r²SCAN+rVV10 run on Ta(110) slab, initially bare, with O surface coverage of 4.3 atoms per square nanometre, A = 0.92 nm² per surface cell (remark: this method missed its lab check on level shifts) finished: work function = 4.38 eV, shift in work function (ΔΦ) caused by the surface modification = -0.57 eV
r²SCAN+rVV10 run on single Cs adatom on suspended graphene containing a divacancy with its 4 edge atoms alternately replaced by N and O, adatom at its adsorption site, supercell with 70 sheet atoms finished: adatom-side work function = 2.77 eV
DFT-r2SCAN run on AuAl2 (Fm-3m), free-standing (111) slab, 0.69 nm thick,, 6 atomic planes, both surfaces ending in Al 0.87 Å above the adjacent Au plane as cut (remark: this method missed its lab check on elements' work functions) finished: work function = 4.45 eV
RPBE//r²SCAN+rVV10 run on Rh(100) slab, initially bare, with H surface coverage of 7.0 atoms per square nanometre, A = 1.15 nm² per surface cell (remark: r2SCAN+rVV10 missed its lab check on level shifts) finished: work function = 5.21 eV, shift in work function (ΔΦ) caused by the surface modification = 0.29 eV
DFT-r2SCAN run on Ru2Si (Pnma), free-standing [001] nanowire (d = 0.58 nm), 15-atom Ru10Si5 repeat unit (remark: this method missed its lab check on elements' work functions; partly reconstructed from the ideal cut; magnetic here, unlike the bulk, perhaps spuriously; counted from a Fermi level inside its gap) finished: work function = 4.56 eV
r²SCAN on rescaled PBEsol geometries run on Ni (Fm-3m), free-standing [100] nanowire (d = 0.48 nm), 6-atom repeat unit (remark: this method missed its lab check on elements' work functions) finished: work function = 4.20 eV
RPBE on rescaled r²SCAN geometries run on Re (P63/mmc), free-standing 2.9 nm thick (0001) film, 13 atomic layers (remark: this method missed its lab check on elements' work functions) finished: work function = 4.76 eV
PBEsol on rescaled r²SCAN geometries run on WC (P-6m2), free-standing [2-1-10] nanowire (d = 1.86 nm), 76-atom W38C38 repeat unit (remark: this method missed its lab check on elements' work functions) finished: work function = 4.85 eV
rev-vdW-DF2 run on an adlayer of iPr-amd on Al-terminated NiAl(100), 1.49 nm² cell, iPr-amd: N,N'-diisopropylacetamidinate finished: WF at 0.7 per nm² = 3.36 eV, Bader net charge per adsorbed species (mean) at 0.7/nm² = -1.09 e, WF at 1.3 per nm² = 2.81 eV, Bader net charge per adsorbed species (mean) at 1.3/nm² = -1.12 e, WF at 2.0 per nm² = 2.46 eV, Bader net charge per adsorbed species (mean) at 2.0/nm² = -1.12 e
DFT-r2SCAN run on W2N (I4_1/amd), free-standing [100] nanowire (d = 0.57 nm), 9-atom W6N3 repeat unit (remark: this method missed its lab check on elements' work functions; partly reconstructed from the ideal cut; magnetic here, unlike the bulk, perhaps spuriously; counted from a Fermi level inside its gap) finished: work function = 4.06 eV
PBEsol on rescaled r²SCAN geometries run on TiSi2 (Fddd), free-standing (010) slab, 1.24 nm thick,, a the smallest lattice constant and c the largest, thickness 18 atomic layers, Si outermost on each face with the cut 0.72 Å above the next Ti layer, ordered one-sided adsorption of 4.9 Cl atoms per square nanometer on top (remark: this method missed its lab check on elements' work functions) finished: mean work function φ (upper and lower surfaces) = 4.74 eV
rev-vdW-DF2 run on adlayer of C2H5 on Al/Cu-terminated θ-CuAl2(101), lateral cell area: 1.41 nm² (remark: the surface itself rearranges; at best metastable in rev-vdW-DF2; may be far too high, as forms that rebuild the surface were set aside) finished: WF at 9.2 per nm² = 3.90 eV, Bader net charge per adsorbed species (mean) at 9.2/nm² = -0.64 e, WF at 9.9 per nm² = 3.91 eV, Bader net charge per adsorbed species (mean) at 9.9/nm² = -0.62 e
r²SCAN+rVV10 run on Mo(100) slab, initially bare, with H surface coverage of 15.2 atoms per square nanometre, A = 0.79 nm² per surface cell (remark: r2SCAN+rVV10's magnetism here may be an artefact; this method missed its lab check on level shifts) finished: work function = 4.91 eV, shift in work function (ΔΦ) caused by the surface modification = 0.76 eV
DFT-r2SCAN run on Al2Sc (Fd-3m), free-standing (100) slab, 0.69 nm thick,, 7-layer slab, Al-terminated on both sides (remark: this method missed its lab check on elements' work functions; the relaxation wasn't fully converged; magnetic here, unlike the bulk, perhaps spuriously) finished: work function = 4.35 eV
r²SCAN+rVV10 run on pristine CoSi2(111) slab with Si-Co-Si trilayer termination after O adsorption at 16.4 per nm², A = 1.10 nm² per surface cell (remark: a rebuilt layer, which a real surface needn't reach; the slab may be too thin) finished: work function = 5.40 eV, shift in work function (ΔΦ) caused by the surface modification = 0.07 eV
DFT-r2SCAN run on HfSi2 (Cmcm), free-standing [001] nanowire (d = 0.92 nm), 15-atom Hf5Si10 repeat unit (remark: this method missed its lab check on elements' work functions; partly reconstructed from the ideal cut; magnetic here, unlike the bulk, perhaps spuriously) finished: work function = 4.37 eV
PBEsol on rescaled r²SCAN geometries run on VSi2 (P6_222), free-standing (10-11) slab, 1.07 nm thick,, 23 atomic planes, both surfaces truncated at the Si plane 0.60 Å above the next Si plane (remark: this method missed its lab check on elements' work functions) finished: work function = 5.06 eV
DFT-r2SCAN run on W (Im-3m), free-standing (110) slab, 1.12 nm thick,, 5-atomic-layer slab, ordered H adsorption on the top side at a coverage of 7 × 10¹⁴ atoms/cm² (remark: this method missed its lab check on elements' work functions) finished: mean work function φ (upper and lower surfaces) = 4.70 eV
DFT-r2SCAN run on ScAl (Pm-3m), free-standing (110) slab, 2.39 nm thick,, thickness of 10 atomic planes (remark: this method missed its lab check on elements' work functions) finished: work function = 3.63 eV
RPBE on rescaled r²SCAN geometries run on OsAl (Pm-3m), free-standing (111) slab, 3.03 nm thick,, 35-layer slab, Al-terminated on both sides (remark: this method missed its lab check on elements' work functions) finished: work function = 4.62 eV
RPBE on rescaled r²SCAN geometries run on NiSi (Pnma), free-standing (001) slab, 1.11 nm thick,, atomic layers: 16, termination: Si on Ni (both surfaces), as-cut outer layer spacing: 0.59 Å, adsorbate: N (ordered, top surface), coverage: 5.9 atoms/nm² (remark: this method missed its lab check on elements' work functions) finished: mean work function φ (upper and lower surfaces) = 4.60 eV
rev-vdW-DF2 run on NO(ads) on RuAl(110), mixed Al–Ru termination, lateral cell area: 1.01 nm² finished: WF at 1.0 per nm² = 5.00 eV, Bader net charge per adsorbed species (mean) at 1.0/nm² = -0.34 e, WF at 3.9 per nm² = 5.24 eV, Bader net charge per adsorbed species (mean) at 3.9/nm² = -0.35 e, WF at 5.9 per nm² = 5.29 eV, Bader net charge per adsorbed species (mean) at 5.9/nm² = -0.34 e
rev-vdW-DF2//r²SCAN+rVV10 run on initially bare Nb(110), after adsorbing 1.1 Br per nm², 0.92 nm² cell (remark: r2SCAN+rVV10 missed its lab check on level shifts) finished: work function = 4.57 eV, shift in work function (ΔΦ) caused by the surface modification = -0.15 eV
r²SCAN+rVV10 run on ZrN(100) surface carrying 28.6 adsorbed oxygen atoms per nm², with no adsorbates beforehand, A = 0.84 nm² per surface cell (remark: a rebuilt layer, which a real surface needn't reach; its electronic state is in doubt; the slab may be too thin) finished: work function = 4.95 eV, shift in work function (ΔΦ) caused by the surface modification = 2.67 eV
RPBE on rescaled r²SCAN geometries run on Al3Ti (I4/mmm), free-standing [110] nanowire (d = 0.86 nm), D0₂₂ phase, 20 atoms per 1D unit cell, Al15Ti5 (remark: this method missed its lab check on elements' work functions) finished: work function = 3.89 eV
rev-vdW-DF2 run on atomic P adsorbed on the Al/Cu-terminated (001) surface of η2-CuAl (axis setting b < c < a), lateral cell area: 1.23 nm² finished: WF at 0.8 per nm² = 4.29 eV, Bader net charge per adsorbed species (mean) at 0.8/nm² = -1.47 e, WF at 2.4 per nm² = 4.57 eV, Bader net charge per adsorbed species (mean) at 2.4/nm² = -1.45 e, WF at 4.1 per nm² = 4.93 eV, Bader net charge per adsorbed species (mean) at 4.1/nm² = -1.41 e
rev-vdW-DF2 run on HCOO overlayer on Ir(100), lateral cell area: 1.19 nm² finished: WF at 0.8 per nm² = 5.36 eV, Bader net charge per adsorbed species (mean) at 0.8/nm² = -0.47 e, WF at 2.5 per nm² = 4.67 eV, Bader net charge per adsorbed species (mean) at 2.5/nm² = -0.49 e, WF at 3.4 per nm² = 4.40 eV, Bader net charge per adsorbed species (mean) at 3.4/nm² = -0.50 e
RPBE on rescaled r²SCAN geometries run on TaN (Fm-3m), free-standing 0.64 nm thick (111) film, 5 atomic layers, both faces Ta-terminated (remark: this method missed its lab check on elements' work functions) finished: work function = 4.72 eV
PBEsol on rescaled r²SCAN geometries run on ZrSi2 (Cmcm), free-standing [100] nanowire (d = 0.83 nm), 12-atom Zr4Si8 repeat unit (remark: this method missed its lab check on elements' work functions; partly reconstructed from the ideal cut) finished: work function = 4.10 eV
DFT-r2SCAN run on Pt2Al3 (P-3m1), free-standing (01-12) slab, 0.85 nm thick,, thickness of 12 atomic planes (remark: this method missed its lab check on elements' work functions) finished: work function = 4.71 eV
rev-vdW-DF2//r²SCAN+rVV10 run on TiN(100) surface carrying 11.2 adsorbed sulfur atoms per nm², with no adsorbates beforehand, A = 0.71 nm² per surface cell (remark: a rebuilt layer, which a real surface needn't reach) finished: work function = 6.20 eV, shift in work function (ΔΦ) caused by the surface modification = 3.01 eV
RPBE on rescaled r²SCAN geometries run on Ti (P6_3/mmc), free-standing (0001) slab, 3.94 nm thick,, thickness of 17 atomic planes (remark: this method missed its lab check on elements' work functions) finished: work function = 3.98 eV